anisotropic Eliashberg theory in PBEsol predicts that fluorite-type PtSn2 has a critical temperature within the anisotropic Migdal–Eliashberg formalism of 0.0 K.
r2SCAN+rVV10 gives trigonal BaTlPbH (#156) a formation energy from the elements of -0.43 eV atom⁻¹.
DFT-PBEsol gives cubic ScNiIr6 (#225) a calculated bandgap energy of 0.00 eV.
r2SCAN+rVV10 predicts that orthorhombic LiCuS (#63) has a min. optical phonon freq. (Γ point) of -84 cm⁻¹ and a maximum phonon frequency ω_max at Γ (with NAC) of 450 cm⁻¹.
r2SCAN+rVV10 predicts that trigonal Pb2Ge7Te9 (#157) has a calculated bandgap energy of 0.77 eV.
DFT-r2SCAN gives SrAcPt2Sb2 (P-3m1) a room-temperature resistivity of 24.8 uOhm cm.
r2SCAN, of the electrons alone, at long wavelengths gives trigonal LaSbSiO6 (#149) a refractive index n of 1.893 and a Δn of 0.042.
DFT-r2SCAN predicts that monoclinic SnSeS (#11) has a formation energy from the elements of -0.45 eV atom⁻¹.
DFT (LDA) predicts that yavapaiite-type BaGe(PO4)2 has a calculated density of 4.43 g cm⁻³.
Boltzmann equation in r2SCAN+rVV10 predicts that CaCl2-type CaBr2 (#58) (temperature: 300) has a BTE-calculated mean phonon thermal conductivity κph at 300 K using the r²SCAN functional of 1.58 W/m·K.
r2SCAN with spin-orbit coupling predicts that InTeCl (Pm) has a r2SCAN spin splitting at the valence band maximum of 0.000 meV, a Rashba parameter at the VBM (r2SCAN) of 0.06 eV Å, a fraction of the valence-band-edge spin texture along a single axis (r2SCAN) of 100 %, an overall uniaxial spin fraction at the valence band maximum in r²SCAN of 99 % and a r²SCAN spin-splitting energy ΔE at the CBM of 0.000 meV.
optB86b-vdW gives W2TcSbSe5 (Cm) a formation energy from the elements of -0.37 eV atom⁻¹.
DFT-r2SCAN gives hexagonal BaCu (#194) a cell volume per atom of 35.9 Å3/atom.
DFT-PBE predicts that monoclinic ThIrB (#14) has a calculated density of 13.08 g cm⁻³, a decomposition energy ΔEd (compound minus competing phases) of 176 meV atom⁻¹, an atomization energy per atom of 7.27 eV atom⁻¹ and an electronic DOS g(EF) of 0.40 per eV per atom.
DFT-r2SCAN predicts that orthorhombic CaCuH (#63) has a cell volume per atom of 16.3 Å3/atom.
DFT-r2SCAN gives rhombohedral Li3Ge (#166) a calculated density of 2.57 g cm⁻³, a decomposition energy ΔEd (compound minus competing phases) of 73 meV atom⁻¹, an atomization energy per atom of 2.46 eV atom⁻¹ and an electronic DOS g(EF) of 0.26 per eV per atom.
DFT-PBEsol gives cubic Pd2GaSi (#225) a formation energy from the elements of -0.49 eV atom⁻¹.
DFT-r2SCAN predicts that triclinic PdTeIBr (#2) has an electronic dielectric constant of 13.15.
DFT-r2SCAN predicts that L12 ZrAl3 has a calculated density of 4.19 g cm⁻³, a decomposition energy ΔEd (compound minus competing phases) of 24 meV atom⁻¹, an atomization energy per atom of 4.62 eV atom⁻¹ and an electronic DOS g(EF) of 0.42 per eV per atom. In experiments on ZrAl3 (tetragonal, I4/mmm), the density is 4.1 g/cm³.
r2SCAN+rVV10 predicts that Li3Si2 (R-3m) has a magnetic moment per atom of 0.00 μB/atom.
r2SCAN+rVV10 gives rhombohedral Pb6Bi (#166) a cell volume per atom of 30.6 Å3/atom.
r2SCAN+rVV10 predicts that HfMoSe4 (Pm) has a formation energy from the elements of -0.94 eV atom⁻¹.
Boltzmann equation in PET-MAD, on a structure that the potential relaxed and DFT didn't predicts that orthorhombic IrSbS (#29) (temperature: 300) has a mean lattice thermal conductivity κL at 300 K (BTE, machine learning potential) of 25.64 W/m·K, a maximum directional lattice thermal conductivity κ_lat at T = 300 K (BTE with MLIP force constants) of 27.18 W/m·K, a lattice thermal conductivity along the least conductive direction at 300 K (BTE, machine-learned potential) of 22.67 W/m·K, a lattice thermal conductivity anisotropy ratio κ_max/κ_min at 300 K (BTE, machine-learned potential) of 1.20, a direction-averaged LTC in the isotopically pure limit at 300 K (MLP-based phonon BTE) of 26.13 W/m·K and a MLIP-BTE average phonon linewidth normalized by frequency at 300 K of 0.2 %.
r2SCAN+rVV10 gives hexagonal YNi2Be3 (#191) a formation energy from the elements of -0.32 eV atom⁻¹.